Simulation summary

PdCr2Te4 (space group Fd-3m); r2SCAN; D_calc 6.65 g cm⁻³; energy relative to competing phases 47 meV atom⁻¹; E_coh 3.27 eV atom⁻¹; density of states at the Fermi level 0.47 per eV per atom
monoclinic O2H5Br (space group Pm); optB86b-vdW; D_calc 2.07 g cm⁻³; energy relative to competing phases 13 meV atom⁻¹; vs expt.: O2H5Br (solid, P21/c): density = 2.11 g/cm³ (258 K)
RbIO4 (space group I41/a); rev-vdW-DF2; D_calc 4.02 g cm⁻³; vs expt.: density = 3.92 g/cm³
rhombohedral LiZr3Te6 (space group R-3); r2SCAN+rVV10; D_calc 6.04 g cm⁻³; energy relative to competing phases -2 meV atom⁻¹; E_coh 4.56 eV atom⁻¹; density of states at the Fermi level 0.36 per eV per atom
rhombohedral MgMnF6 (space group R-3); r2SCAN+U; D_calc 3.43 g cm⁻³; energy relative to competing phases -94 meV atom⁻¹; vs expt.: density = 3.39 g/cm³ (LiSbF6 type, X-ray density)
YScIr4B4 (space group F222); r2SCAN; D_calc 11.05 g cm⁻³; E_coh 6.91 eV atom⁻¹; density of states at the Fermi level 0.51 per eV per atom
tetragonal Bi4NiCoO8 (space group P4cc); r2SCAN+U; D_calc 8.47 g cm⁻³; energy relative to competing phases 47 meV atom⁻¹
KMn4AsS3 (space group Amm2); r2SCAN; D_calc 3.13 g cm⁻³; energy relative to competing phases 36 meV atom⁻¹; E_coh 3.82 eV atom⁻¹
BiFeO3 (space group Ima2); r2SCAN+U; D_calc 8.24 g cm⁻³; energy relative to competing phases 11 meV atom⁻¹; vs expt.: BiFeO3 (R3c): density = 8.37 g/cm³
tetragonal Sr4HgCdPb2 (space group P4/mmm); r2SCAN; D_calc 6.71 g cm⁻³; energy relative to competing phases 1 meV atom⁻¹; E_coh 2.45 eV atom⁻¹; density of states at the Fermi level 0.034 per eV per atom
monoclinic Ca2HfZrO6 (space group P21/c); r2SCAN; D_calc 5.79 g cm⁻³; energy relative to competing phases 0 meV atom⁻¹; E_coh 6.95 eV atom⁻¹
cubic V2SiO4 (space group Fd-3m); r2SCAN+U; D_calc 4.61 g cm⁻³